Simulation summary

HISS run on ordered IrPTe0.75S0.25 [R3], +1.5% biaxial strain in the (0001) plane finished: lowest optical phonon at the zone centre (negative if imaginary) = 107.5 cm⁻¹
DFT-r2SCAN run on AlNiFeTi [F-43m], +1.5% biaxial strain in the (001) plane finished: lowest optical phonon at the zone centre (negative if imaginary) = 210.2 cm⁻¹
DFT-HSE06 run on Y2LaNC2 [P-3m1], -2% biaxial strain in the (0001) plane finished: lowest optical phonon at the zone centre (negative if imaginary) = 102.0 cm⁻¹
HSE06+D3 run on SiSSe [Ima2], +1% biaxial strain in the (010) plane finished: lowest optical phonon at the zone centre (negative if imaginary) = 48.93 cm⁻¹